Computed values

- matteuccite (NaH₃SO₅), nitrogen replacing oxygen (site 5 of 5), 5% N-doped: PBEsol (remark: doubtful) largest local magnetic moment (spin contribution) 0.263 μB
- Ag₃LiCl₄ [C2/m, No. 12], (100) surface, film thickness 6.4 Å: PBEsol E_vac − E_CBM 3.97 eV
- HfZrO4 [P21]: PBEsol E_form -3.61 eV atom⁻¹
- W₂NbTaS₈ [Cmm2, No. 35]: PBEsol atomic volume 19.2 Å^3/atom
- NiCaPI [R3m, No. 160]: LDA magnetic moment per atom 0.00 μB per atom
- CuScAsCl [R3m]: PBE+D3(BJ) cell length a 3.830 Å, lattice parameter c 20.78 Å, crystallographic density Dx 4.130 g/cc, mean NN distance 2.453 Å, average spacing between neighboring layers 6.928 Å
- Sc5Al2InN8 [Cmm2]: PET-MAD-S 1.6+D3(BJ) (machine-learned potential) E_form -1.74 eV atom⁻¹
- ordered Mg₀.₂Zn₀.₈O [Imm2, No. 44]: PBEsol compression modulus 140 GPa
- Mo₂WTaSe₈ [P6̄m2, No. 187]: GFN1-xTB (tight binding) D(E) averaged from about 0.4 eV below to about 0.4 eV above EF 0.292 states/eV per atom
- AlInCdO₄ [R3m, No. 160]: SevenNet-0+D3(BJ) (machine-learned potential) compression modulus 154 GPa
- ordered Si₀.₅Ge₀.₅ [P3̄m1, No. 164], lead replacing germanium (site 2 of 3), 4.17% Pb-doped: PBE cell length a 3.962 Å, lattice parameter c 19.61 Å, average distance from the impurity site to the 4 nearest atoms 2.588 Å, per-atom volume change ΔV/V0 1.445 %
- HfSeTe [P3m1, No. 156]: vdW-DF2 (remark: doubtful: it includes the strain energy of another functional's geometry) E_form -0.97 eV atom⁻¹